{"compound": "hexagonal ZnMoN₂ (zinc molybdenum nitride)", "space_group": "No. 194", "method": "HSE06", "computed band-gap energy [eV]": 0.98}
{"compound": "monoclinic InGe₃N₅", "space_group": "No. 4", "method": "r2SCAN", "computed band-gap energy [eV]": 1.36}
{"compound": "tetragonal Ba₉TiTa₈O₂₇ (barium titanium tantalum oxide)", "space_group": "No. 123", "method": "r2SCAN", "computed band-gap energy [eV]": 0.00}
{"compound": "tetragonal Ag₃Cd₂Al₃O₈ (silver cadmium aluminum oxide)", "space_group": "No. 81", "method": "HSE06", "computed band-gap energy [eV]": 1.67}
{"compound": "Na11BiSn4O16", "space_group": "P2", "method": "r2SCAN+rVV10", "computed band-gap energy [eV]": 0.66}
{"compound": "monoclinic ordered CdTe₀.₂₅Se₀.₇₅", "space_group": "No. 8", "method": "HSE06", "computed band-gap energy [eV]": 1.26}
{"compound": "trigonal CaNiMoO₆ (calcium nickel molybdenum oxide)", "space_group": "No. 149", "method": "r2SCAN+U", "computed band-gap energy [eV]": 1.95}
{"compound": "orthorhombic Sr₂Ru₂O₇ (strontium ruthenium oxide)", "space_group": "No. 46", "method": "HSE06", "computed band-gap energy [eV]": 1.51}
{"compound": "orthorhombic zinc tin nitride", "space_group": "No. 26", "method": "HSE06", "computed band-gap energy [eV]": 1.30}
{"compound": "Y2Fe2O5F2", "space_group": "I41/amd", "method": "HSE06", "computed band-gap energy [eV]": 2.26}
{"compound": "V2GaSn", "space_group": "P4/mmm", "method": "r2SCAN", "computed band-gap energy [eV]": 0.00}
{"compound": "monoclinic AgBi₂SbO₆", "space_group": "No. 4", "method": "r2SCAN+rVV10", "computed band-gap energy [eV]": 2.53}
{"compound": "alpha-AgCuPO₄", "method": "r2SCAN+rVV10", "computed band-gap energy [eV]": 1.00}
{"compound": "monoclinic Y₂Cu₃As₄ (yttrium copper arsenide)", "space_group": "No. 11", "method": "r2SCAN+rVV10", "computed band-gap energy [eV]": 0.00}
{"compound": "Nb9O21(AsO4)", "space_group": "I-4", "method": "HSE06", "computed band-gap energy [eV]": 3.74}
{"compound": "Mg4V3O7", "space_group": "R-3", "method": "r2SCANh", "computed band-gap energy [eV]": 3.01}
{"compound": "monoclinic K₅Ag₆TbCu₂F₃₂", "space_group": "No. 3", "system": "start: r²SCAN", "method": "GW (G₀W₀@r2SCAN)", "remark": "4f levels left out", "computed band-gap energy [eV]": 5.65}
{"compound": "monoclinic SbO(AsO₄)", "space_group": "No. 15", "method": "HSE06", "computed band-gap energy [eV]": 4.00}
{"compound": "triclinic BiOSe₂", "space_group": "No. 2", "system": "no spin", "method": "r2SCAN+rVV10", "computed band-gap energy [eV]": 0.85}
{"compound": "monoclinic Cd₄GeTe₆", "space_group": "No. 9", "method": "HSE06+D3", "computed band-gap energy [eV]": 0.66}
{"compound": "monoclinic Cd₃NiCr₈S₁₆ (cadmium nickel chromium sulfide)", "space_group": "No. 9", "method": "HSE06", "computed band-gap energy [eV]": 1.59}
{"compound": "luzonite-type In₀.₂₅Ga₀.₇₅P", "method": "HSE06", "computed band-gap energy [eV]": 2.05}
{"compound": "Ti5Co2AuC5", "space_group": "Pmma", "method": "PBEsol", "computed band-gap energy [eV]": 0.00}
{"compound": "triclinic Zn₂Ta₂O₇ (zinc tantalum oxide)", "space_group": "No. 2", "method": "HSE06", "computed band-gap energy [eV]": 4.92}